DFT (LDA) predicts that the Sc4Te4Se(110) surface in C2/m (15.1-Å-thick slab) has a density of states within about 0.2 eV of the Fermi level of 0.546 states/eV per atom.
rMS-RPBEl predicts that a 2D sheet of MnS2 in R-3m (layer count 3) has a density of states within about 0.2 eV of the Fermi level of 0.157 states/eV per atom, a spin polarisation near the Fermi level of -16.23 % and a largest spin moment on one atom of 2.935 μB.
hybrid DFT (HSE06) predicts that the Mn6Co5Ga(010) surface in Cmmm (18.1-Å-thick slab) has a density of states within about 0.2 eV of the Fermi level of 0.281 states/eV per atom, a spin polarisation near the Fermi level of -22.17 % and a largest spin moment on one atom of 4.081 μB.
hybrid DFT (HSE06) predicts that the MgNi6In5(100) surface in C2/m (6.5-Å-thick slab) has a density of states within about 0.2 eV of the Fermi level of 0.388 states/eV per atom.
hybrid DFT (HSE06) predicts that the CoCu2Al3(11-20) surface in P3m1 (6.8-Å-thick slab) has a density of states within about 0.2 eV of the Fermi level of 0.218 states/eV per atom and a largest spin moment on one atom of 1.812 μB.
DFT-PBEsol predicts that a (100)-oriented film of ScAgGa (approximately 9 Å in thickness, {11-20}-oriented in the parent hexagonal frame, palladium in place of the outermost silver) has a density of states within about 0.2 eV of the Fermi level of 0.779 states/eV per atom.
r2SCAN+rVV10 gives the Sc3Ir2Co(010) surface in Cmmm (13.4-Å-thick slab) a density of states within about 0.2 eV of the Fermi level of 0.545 states/eV per atom, a spin polarisation near the Fermi level of -16.11 % and a largest spin moment on one atom of 1.554 μB.
r2SCAN+D3(BJ)-ATM+SOC gives the TiIrPt(11-20) surface in P63/mmc (8.7-Å-thick slab) a density of states within about 0.2 eV of the Fermi level of 0.614 states/eV per atom.
DFT (r2SCAN) predicts that the (110) surface of Zr2TiCu in P4/mmm (10.8 Å film) (remark: doubtful) has a density of states within about 0.2 eV of the Fermi level of 1.220 states/eV per atom.
DFT-PBEsol gives the NiAuSnSb(11-20) surface in P3m1 (10.3-Å-thick slab) a density of states within about 0.2 eV of the Fermi level of 0.535 states/eV per atom.
hybrid DFT (HSE06) gives the (100) surface of Ca2Pt2Pd2P3 in I-4m2 (4.1 Å film) a density of states within about 0.2 eV of the Fermi level of 0.375 states/eV per atom.
DFT (r2SCAN) gives the Ca2PtAu(110) surface in P4/mmm (9.9-Å-thick slab) (remark: doubtful) a density of states within about 0.2 eV of the Fermi level of 0.459 states/eV per atom.
r2SCAN+SOC predicts that the Ba4Zn2In(10-11) surface in R-3m (9.8-Å-thick slab) has a density of states within about 0.2 eV of the Fermi level of 0.804 states/eV per atom.
optB88-vdW predicts that the RuIr(10-10) surface in P-3m1 (9.4-Å-thick slab) has a density of states within about 0.2 eV of the Fermi level of 1.367 states/eV per atom.
hybrid DFT (HSE06) predicts that a (010) film of CuP4 (about 7 Å thick, with As for the outermost P) has a density of states within about 0.2 eV of the Fermi level of 0.248 states/eV per atom.
DFT (LDA) predicts that a 2D sheet of Hf2TaS3Se3 in R3 (1 monolayer) has a density of states within about 0.2 eV of the Fermi level of 0.446 states/eV per atom.
DFT (r2SCAN) gives MoAl2 in Cmcm a density of states within about 0.2 eV of the Fermi level of 0.272 states/eV per atom.
MVS gives TiV3 in Cmcm a density of states within about 0.2 eV of the Fermi level of 1.476 states/eV per atom.
hybrid DFT (HSE06) gives the ScHf3Pt2(110) surface in Pmc21 (7.9-Å-thick slab) a density of states within about 0.2 eV of the Fermi level of 0.534 states/eV per atom.
optB88-vdW predicts that the HfGaAl(001) surface in P4/nmm (7.0-Å-thick slab) has a density of states within about 0.2 eV of the Fermi level of 0.885 states/eV per atom.
hybrid DFT (HSE06) gives the SrHfPt(100) surface in P4/nmm (7.0-Å-thick slab) a density of states within about 0.2 eV of the Fermi level of 0.599 states/eV per atom.
HSEsol gives the (11-20) surface of CoCu2 in P-6m2 (4.9 Å film) a density of states within about 0.2 eV of the Fermi level of 0.320 states/eV per atom and a largest spin moment on one atom of 2.105 μB.
MVS predicts that the (0001) surface of Ag6Al in R-3 (11.6 Å film) has a density of states within about 0.2 eV of the Fermi level of 0.339 states/eV per atom.
vdW-DF3-opt2 gives the Zr2AgAl2(100) surface in P4/mbm (9.9-Å-thick slab) a density of states within about 0.2 eV of the Fermi level of 0.789 states/eV per atom.